Simulation summary

## Sr2Cu (010) (Pnma, orthorhombic), 4.3 Å slab
hybrid DFT (HSE06) results
theoretical band-gap energy: 0.00 eV

## MgSc3Ni2 (P4/mmm, tetragonal), Ca incorporated on the Mg sublattice (Ca_Mg), dopant: Ca, 25%
DFT-PBEsol results
D(E) averaged from about 0.4 eV below to about 0.4 eV above E_F: 0.838 states/eV per atom

## Ti5Ru4Pd (101) (P4/mmm, tetragonal), 9.0 Å slab
DFT (r2SCAN) results
avg. NN distance r_NN: 2.535 angstrom
slab thickness between the outermost nuclei: 8.290 angstrom
shortest interatomic distance d_min: 2.361 angstrom

## ZrV4Ru5 (P4/mmm, tetragonal)
hybrid DFT (HSE06) results
D(E) averaged from about 0.4 eV below to about 0.4 eV above E_F: 0.774 states/eV per atom

## La3Rh4Ga2 (C2/m, monoclinic)
PET-OMat-S (machine-learned potential) results
bulk modulus B_0: 88 GPa

## CaCo4As2, (100) film, about 14 Å thick (on the ordered crystal's own axes), with Bi for the outermost As
DFT-PBEsol results
avg. NN distance r_NN: 2.417 angstrom
thickness d from the bottommost to the topmost atom: 15.80 angstrom
first-neighbor distance from a substitutional site to the film's host atoms: 2.532 angstrom

## Cu2Sb-type MnAlGe, In incorporated on the Al sublattice (In_Al), 1 of 8 replaced
DFT (LDA) results
remark: doubtful: it includes the strain energy of another functional's geometry
substitution energy E_sub: 1.05 eV

## Sc3In3AlN7 (R3m, rhombohedral), Ti incorporated on the Sc sublattice (Ti_Sc) (site 1 of 3), 1 of 9 replaced
PET-MAD-S 1.6 (machine-learned potential) results
substitution energy E_sub: 0.43 eV